DFT results

AcB2BrO4 (P-1)
functional: r2SCAN shifted to the HSE06 gap
absorption threshold for vertical transitions at α = 1 μm⁻¹: 6.19 eV
theoretical excess of the optical onset over the energy gap: 0.29 eV
absorption threshold for vertical transitions at α = 10 μm⁻¹: 6.89 eV
linear absorption coefficient (direct transitions, 589 nm): 0.00 per μm
limiting efficiency of a 0.5-micrometre-thick solar cell based on the direct absorption spectrum: 0.0 %

ScFe3B4 (Cmcm)
functional: r²SCAN
Sc 3d contribution to N(EF) in states per eV per Sc atom: 0.12
Fe 3d contribution to N(EF) in states per eV per Fe atom: 0.59
B 2p contribution to N(EF) in states per eV per B atom: 0.081

AuFeTe4 (C2/m)
functional: r2SCAN+rVV10
total DOS at the Fermi energy calculated with SOC: 0.52 per eV per atom

CsDyO8S2 (P-3)
functional: r²SCAN
E(VB) − E(VB−1): 0.00 eV

AlMn3Pd4 (I4/mmm)
functional: r²SCAN
3d-projected electron count per Mn site in the occupied bands: 5.4
normalized first moment of the occupied Mn 3d projected density of states about EF: -3.46 eV
4d-projected electron count per Pd site in the occupied bands: 9.4
normalized first moment of the occupied Pd 4d projected density of states about EF: -3.64 eV
3p-projected electron count per Al site in the occupied bands: 2.4
normalized first moment of the occupied Al 3p projected density of states about EF: -3.86 eV

Fe5GaP (P4/mmm)
functional: r²SCAN
volume: 12.4 Å³ per atom

CGd2Ge2Sc2 (I4/mmm)
functional: r²SCAN
E_f: -0.96 eV atom⁻¹

NiS3SrZr (Cmcm)
functional: HSE
theoretical smallest direct band-gap energy Eg,dir: 0.31 eV
theoretical Eg^SOC: 0.31 eV
theoretical lowest direct bandgap including spin-orbit interaction: 0.31 eV